First-principles data

MgMnCu4Si2S8 in Pm by PET-OMat-S (machine-learned potential) -> formation energy -0.62 eV/atom
Ni2PtAg3Bi6 in R-3 by PBEsol -> bulk modulus 85 GPa
AlGa3O4F4 in P3m1 by HSE06+D3(BJ) -> electron effective mass 0.36 m_e
YPt2Ag3 in Imm2 by MACE-MPA-0 (machine-learned potential) (remark: without LO-TO splitting) -> highest zone-center phonon 253 cm-1